Calculated properties

Within r2SCAN meta-GGA, a Mo$_{\mathrm{Au}}$ center in B11 AuTi (space group No. 129) (1 in 16) is found to have a density of states within about 0.4 eV of the Fermi level of 0.631 states/eV per atom.